DFT results

| Compound | Symmetry | Method | Remark | net spin moment [Bohr magnetons per atom] |
|---|---|---|---|---|
| zirconium arsenide Zr3As | I-4, tetragonal | r2SCAN | - | 0.00 |
| Sr-In compound SrIn | Pm-3m, cubic | PBEsol | - | 0.00 |
| Ge2 Sb2 Te1 | R-3m, rhombohedral | r2SCAN+rVV10 | - | 0.00 |
| platinum boride Pt2B | P-3m1, trigonal | r2SCAN+rVV10 | - | 0.00 |
| lanthanum zirconium bismuth antimonide La3ZrBi2Sb3 | P63/mcm, hexagonal | r2SCAN+rVV10 | - | 0.00 |
| indium tantalum sulfide InTaS2 | P-6m2, hexagonal | r2SCAN+rVV10 | - | 0.00 |
| calcium platinum silicide CaPtSi | I41md, tetragonal | PBEsol | - | 0.00 |
| Zr2CSb | P63/mmc | PBEsol | - | 0.00 |
| Cs1 F2 Nb1 O2 | Amm2, orthorhombic | r2SCAN | - | 0.00 |
| F6 Li2 Si1 | Immm, orthorhombic | r2SCAN+rVV10 | - | 0.00 |
| Zr-Nb-Tc compound Zr2NbTc3 | P-3m1, trigonal | r2SCAN+rVV10 | - | 0.00 |
| sodium lithium aluminum fluoride Na2LiAlF6 | R-3, rhombohedral | r2SCAN | - | 0.00 |
| radium zinc phosphide RaZn2P2 | P-3m1, trigonal | r2SCAN | - | 0.00 |
| Ca-Pd compound CaPd5 | P6/mmm, hexagonal | r2SCAN+rVV10 | - | 0.00 |
| bismuth cadmium telluride Bi2CdTe4 | R-3m, rhombohedral | optB86b-vdW | - | 0.00 |
| C1 Si1 Th1 W2 | Cmcm, orthorhombic | r2SCAN | - | 0.00 |
| potassium fluoride KF3 | R-3m, rhombohedral | HSE06 | - | 0.00 |
| As1 Cu1 La1 P1 Zn1 | P3m1, trigonal | r2SCAN | - | 0.00 |
| technetium aluminum germanide TcAlGe | P4/nmm, tetragonal | r2SCAN | - | 0.00 |
| KAu3S2 | P-3m1 | HSE06 | - | 0.00 |
| antifluorite K2Se | - | r2SCAN | - | 0.00 |
| potassium niobium sulfide KNbS2 | P63/mmc, hexagonal | r2SCAN+rVV10 | - | 0.00 |
| B1 C2 Ca1 Y1 | P21/m, monoclinic | r2SCAN | - | 0.00 |
| titanium rhodium hydride Ti3RhH | P42/mmc, tetragonal | r2SCAN+rVV10 | the magnetic order is undecided | 0.05 |